A Si atom (in ClH2Si; bonded to 2 H and Cl, and to 3 Ta of the surface) of the adsorbed product of the step SiH2Cl2 → SiH2Cl* + Cl* on clean Ta(110) (areal coverage of 0.81 per square nanometer) was studied in RPBE ΔSCF on r2SCAN+rVV10 geometries (remark: not checked against measurements; the product may have lower forms), where its core-level Si 2p3/2 binding-energy shift (relative to Si bonded to 2 H and 2 Cl in gaseous SiH2Cl2, after adding the adsorbate-free surface's work function) equals -3.92 eV. the formation of RhH2(GeH3)(CO)3 from RhH(CO)3 and GeH4 by gas-phase oxidative addition was studied in collision-limit rate theory on PBE0-D3(BJ)//ωB97X-D3(BJ) (remark: the same calculation in ωB97M-V missed its lab check on rates; no saddle was found, and the real rate may be far lower; may be far slower at low pressure), where its log10 of an upper bound on the rate constant in cm³ molecule⁻¹ s⁻¹ (100 °C, high-pressure limit) equals -9.5, its log10 of an upper bound on the rate constant in cm³ molecule⁻¹ s⁻¹ (200 °C, high-pressure limit) equals -9.5, its log10 of an upper bound on the rate constant in cm³ molecule⁻¹ s⁻¹ (300 °C, high-pressure limit) equals -9.5 and its log10 of an upper bound on the rate constant in cm³ molecule⁻¹ s⁻¹ (400 °C, high-pressure limit) equals -9.5. Within r2SCAN+rVV10, the etch step (*O)3Si(CH3) + HF(g) + H2O(g) → (*O)3SiF + CH4(g) + H2O(g) (HF replacing CH3, with H2O as the proton's relay) on α-cristobalite SiO2(101) with 4.9 single silanols per nm² (1.63 nm² cell) (remark: other bonds change too) is found to have a zero-point correction to the activation barrier (from the adsorbed state) of -0.06 eV, a zero-point correction to the transition-state energy (relative to the separated reactants) of 0.13 eV and a zero-point correction to the reaction energy (from the separated reactants to the separated products) of 0.05 eV. Within optB88-vdW//rev-vdW-DF2, the reaction N2H4* → NH2NH* + H* on Ir(211) precovered with 1.6 hfac per nm² (1.82 nm² cell, hfac: hexafluoroacetylacetonate) (remark: the same calculation in rev-vdW-DF2 missed its lab check on clean surfaces' barriers) is found to have an activation barrier from the adsorbed reactant of 1.07 eV and a reverse activation barrier from the separately adsorbed products of 1.03 eV. Within DFT (PBEsol), cobalt metal (Fm-3m, no. 225) (pure shear stress on the (111) plane in the [11-2] direction) (remark: past the first instability in PBEsol) is found to have a lowest phonon frequency (over a small supercell's wavevectors without the translations, negative if imaginary, at 10.5% shear strain) of -1.71 THz and a lowest phonon frequency (over a small supercell's wavevectors without the translations, negative if imaginary, at 12.2% shear strain) of -2.54 THz. RhF6(ads) → RhF5(ads) + F(ads) on Rh(111) at a NH precoverage of 6.0 nm⁻² (lateral cell area: 1.01 nm²) was studied in RPBE//rev-vdW-DF2 (remark: the layer rearranges into a higher form than its reference, and a lower one may exist), where its activation barrier from the adsorbed reactant equals 0.98 eV. Within hybrid DFT (HSE06), Cd on Ga's site next to In on Ga's site in wurtzite GaN (P63mc) (charge 0, spin 1/2, about Cs symmetry, nucleus: Ga with 4 N at 1.93 to 1.95 Å, 1.94 Å from the atom with the most spin) (remark: the isotropic part lacks core polarization) is found to have an isotropic ⁶⁹Ga hyperfine coupling a of -74.3 MHz and an axial ⁶⁹Ga hyperfine coupling b (A∥ = a + 2b) of -0.85 MHz. An H on metal at an O vacancy holding two H (charge 0) in amorphous GaZnO_x (Ga/Zn = 1/1) was studied in LAK on r2SCAN geometries (remark: such values missed their lab check, which had only other elements; a learned potential made the glass; some sites include a lasting rearrangement of the glass), where its size of the quadrupole coupling C_Q of ²H (mean over 16 sites) equals 0.074 MHz, its size of the quadrupole coupling C_Q of ²H (lowest of 16 sites) equals 0.038 MHz, its size of the quadrupole coupling C_Q of ²H (highest of 16 sites) equals 0.105 MHz and its scatter (1σ) of the size of the quadrupole coupling C_Q of ²H (over 16 sites) equals 0.019 MHz. the aqueous cleavage of the Hf-N bond of Hf(OH)3-NHHf(OH)3 (a cluster model of the oxidised surface of a nitride of Hf) by H3PO4 (3 further explicit waters, etchant at 1 mol/L, a path on which the metal first binds the new group) was studied in ωB97M-V/SMD//B3LYP-D4 (remark: this method missed its lab check; includes the metal's uptake of water; the metal may hold too few waters; forms with a further bridge, which can be much lower, were left out), where its Gibbs energy of the reactant complex relative to the separated reactants (25 °C) equals -178.8 kJ/mol, its Gibbs energy of the first transition state relative to the separated reactants (Hf-O forms, 25 °C) equals -158.7 kJ/mol, its Gibbs energy of the first intermediate relative to the separated reactants (with the bond whole and a new group other than water on the metal, 25 °C) equals -211.6 kJ/mol, its Gibbs energy of the second transition state relative to the separated reactants (Hf-O forms, 25 °C) equals -194.0 kJ/mol and its Gibbs energy of the second intermediate relative to the separated reactants (with the bond whole and a new group other than water on the metal, 25 °C) equals -232.3 kJ/mol. hydroxylated h-La2O3(0001) (rearranged, surface OH) after OH → Br substitution at 5.0 nm⁻² (A = 1.20 nm² per surface cell) was studied in HSE06//r2SCAN+rVV10 (remark: a rebuilt layer, which a real surface needn't reach), where its highest occupied level of the slab's upper half (relative to vacuum) equals -7.58 eV and its lowest unoccupied level of the slab's upper half (relative to vacuum) equals -2.51 eV. Within HSE06 on r2SCAN geometries, an O atom (bonded to 1 In and 2 Ga; 2.45 Å from the defect) at an O vacancy (charge 0; the missing O was bonded to 1 In and 2 Ga; nearest metals Ga at 1.6 Å, In at 1.9 Å, Ga at 2.4 Å, Zn at 2.8 Å and In at 3.6 Å) in amorphous In-Ga-Zn-O (In:Ga:Zn = 1:2:1) (remark: such values missed their lab check; a learned potential made the glass) is found to have a quadrupole coupling C_Q of ¹⁷O of 6.66 MHz. a substitutional chlorine impurity (Cl_O) in amorphous In-Ga-Zn-O of composition In:Ga:Zn = 1:1:2 (site average) was studied in HISS (remark: a learned potential made the glass; not checked against measurements; the sites that gave a value needn't be typical), where its Fermi level, counted upwards from the conduction band minimum, at which the ion takes two electrons and parts into a neutral O vacancy and a distant ion (charge +1) equals 0.05 eV. Within ωB97M-V//r2SCAN+rVV10, the etch reaction AgCl(s) + HCOOH(g) → Ag(HCOO)(g) + HCl(g) of AgCl in its bulk form (Fm-3m) (remark: only r2SCAN+rVV10 has a lab check's verdict) is found to have an overall reaction energy per atom removed of 2.94 eV. the reaction N2H4* → NH2NH* + H* on Ru(10-15) precovered with 1.2 dmbd per nm² (1.69 nm² cell, dmbd: 2,3-dimethylbutadiene) was studied in optB88-vdW//rev-vdW-DF2 (remark: the same calculation in rev-vdW-DF2 missed its lab check on clean surfaces' barriers; any barrier to entering the layer is left out), where its energy of the transition state relative to the gas-phase reactant equals -1.18 eV. the reaction Ru(dmbd)(CO)* → Ru(dmbd)* + CO* on Al/Ru-terminated RuAl(110) (dmbd: 2,3-dimethylbutadiene) was studied in r2SCAN+rVV10//rev-vdW-DF2 (remark: this method puts whole depositions too far uphill; the slab's lower magnetic state isn't used), where its reaction energy (each species adsorbed separately) equals 0.01 eV. Within optB88-vdW//rev-vdW-DF2, Si2H6 adsorbed on Si-terminated tetragonal MoSi2(112) precovered with 3.6 (Cp) per nm² (lateral cell area: 1.65 nm²) (remark: the same calculation in rev-vdW-DF2 missed its lab check on clean surfaces; the search may have missed a lower arrangement of the layer) is found to have an adsorption energy (negative if bound) of -0.44 eV.